DFT results

formula  symmetry  system  theory  remark  E_surf [J/m^2]
(001)-oriented tetragonal dimolybdenum boride surface  I4/mcm, No. 140  -  r²SCAN  -  3.0
(01-15)-oriented CaSn3Te4 surface  R-3m, No. 166  -  r2SCAN+rVV10  -  0.4
(001)-oriented Fe3Ni surface  Cmmm, No. 65  -  r²SCAN  -  2.5
(01-11)-oriented Zn18NiW17N36 surface  P3m1, No. 156  without spin polarization  r²SCAN  may be polar  2.1
(001)-oriented Ni3RhGe2 surface  Pmc2_1, No. 26  without spin polarization  r²SCAN  -  1.8
(010)-oriented carbon monoxide surface  Pnma, No. 62  -  r2SCAN+rVV10  -  0.1
(110)-oriented Zr2Co21B6 surface  Fm-3m, No. 225  -  r²SCAN  -  2.7
(111)-oriented NdGaTe2 surface  Cmcm, No. 63  -  r2SCAN+rVV10  -  0.6
ThIr2O6  P-31m  (0001) surface  r²SCAN  perhaps lowered by a distortion  1.1
(130)-oriented potassium metavanadate surface  Pbcm, No. 57  -  r2SCAN+rVV10  -  0.5
(010)-oriented Tb2Ir2Sn surface  C2/c, No. 15  -  r²SCAN  -  1.2
(110)-oriented C2HN7O6 surface  P2_1/c, No. 14  -  r2SCAN+rVV10  -  0.2
(001)-oriented Ge2TeSe surface  Pm, No. 6  -  r2SCAN+rVV10  -  0.3
(121)-oriented Zr3Si surface  P4_2/n, No. 86  -  r2SCAN+rVV10  -  2.2
(01-12)-oriented CaAlSiH surface  P3m1, No. 156  -  r²SCAN  may be polar  0.9
(120)-oriented TaNbV2Ni2 surface  Amm2, No. 38  without spin polarization  r²SCAN  -  2.9
(001)-oriented ThGeTe surface  I4/mmm, No. 139  -  r2SCAN+rVV10  -  0.4
(201)-oriented Ho2MgGe2 surface  P4/mbm, No. 127  -  r²SCAN  -  1.3
(100)-oriented Ta2NbRu3 surface  Pmma, No. 51  -  r²SCAN  -  2.2
(0001)-oriented Rh2AuSn4 surface  R-3m, No. 166  -  r²SCAN  -  0.9
MgTa3Os4  I4/mmm  (314) surface  r²SCAN  -  3.0
(0001)-oriented ZrFe6Sn6 surface  P6/mmm, No. 191  -  r²SCAN  -  1.0
(20-3)-oriented Sc2Zr3N4 surface  C2/m, No. 12  -  r²SCAN  -  1.6
(001)-oriented α-magnesium silver antimonide surface  -  -  r²SCAN  -  0.5